Simulation summary

When NbMoTi2Si4 (Pmm2, no. 25) is calculated with PBEsol, the density of states within about 0.4 eV of the Fermi level is 0.531 states/eV per atom.